We ran PBE+D3 on cesium thiocyanate (CsSCN) (space group Pnma) and found that its elastic stiffness coefficient c33 is 26.3 GPa, its elastic stiffness coefficient c44 is 1.4 GPa and its elastic stiffness coefficient c66 is 2.8 GPa. When beta-lithium gallate is calculated with revPBE, the elastic stiffness coefficient c33 is 144 GPa, the elastic stiffness coefficient c44 is 48.2 GPa and the elastic stiffness coefficient c66 is 50.6 GPa. We ran r2SCAN+D4 on B1 barium sulfide and found that its elastic stiffness coefficient c33 is 102 GPa, its elastic stiffness coefficient c44 is 19.0 GPa and its elastic stiffness coefficient c66 is 19.0 GPa. When C15 ZrFe2 (space group Fd-3m) is calculated with vdW-DF-cx, the elastic stiffness coefficient c33 is 246 GPa, the elastic stiffness coefficient c44 is 86.0 GPa and the elastic stiffness coefficient c66 is 86.0 GPa.